Calculated properties

According to PBEsol on HSE06 geometries, Be on Ga's site next to a vacancy of Ga in wurtzite GaN in P63mc (charge -1, spin 3/2, about C1 symmetry, nucleus: Be with 4 N at 1.76 to 1.82 Å, part of the defect, 1.76 Å from the atom with the most spin) has an isotropic ⁹Be hyperfine coupling a of 1.23 MHz, an axial ⁹Be hyperfine coupling b (A∥ = a + 2b) of -0.34 MHz, a quadrupole coupling eQVzz/h of ⁹Be of -0.17 MHz and a net spin on the atom (in its Voronoi cell) of -0.001 electrons.
At the DD-PBE0 on HSE06 geometries level, the point defect Be_Hf in baddeleyite-type hafnium dioxide (charge -1, spin 1/2, about C1 symmetry, nucleus: Be with 3 O at 1.53 to 1.57 Å and 1 Hf at 2.59 Å, part of the defect, 3.21 Å from the atom with the most spin) (remark: this charge is never the stable one) shows an isotropic ⁹Be hyperfine coupling a of 0.14 MHz, an axial ⁹Be hyperfine coupling b (A∥ = a + 2b) of -0.27 MHz, a quadrupole coupling eQVzz/h of ⁹Be of 2.03 MHz and a net spin on the atom (in its Voronoi cell) of 0.000 electrons.
At the PBEsol on HSE06 geometries level, the point defect Be_Si in 4H-carborundum (4H polytype, charge -1, spin 1/2, on the hexagonal site of Si, about Cs symmetry, nucleus: Be with 3 C at 1.82 to 1.83 Å, part of the defect, 2.29 Å from the atom with the most spin) shows an isotropic ⁹Be hyperfine coupling a of -0.90 MHz, an axial ⁹Be hyperfine coupling b (A∥ = a + 2b) of -1.05 MHz, a quadrupole coupling eQVzz/h of ⁹Be of 1.51 MHz and a net spin on the atom (in its Voronoi cell) of 0.049 electrons.
According to DD-PBE0 on HSE06 geometries, the point defect Be_Ga in β-gallia in C2/m, no. 12 (charge 0, spin 1/2, on the Ga site with 4 O at a mean 1.84 Å, about Cs symmetry, nucleus: Be with 3 O at 1.60 to 1.65 Å, part of the defect, 1.98 Å from the atom with the most spin) has an isotropic ⁹Be hyperfine coupling a of 2.03 MHz, an axial ⁹Be hyperfine coupling b (A∥ = a + 2b) of -1.03 MHz, a quadrupole coupling eQVzz/h of ⁹Be of 1.33 MHz and a net spin on the atom (in its Voronoi cell) of -0.006 electrons.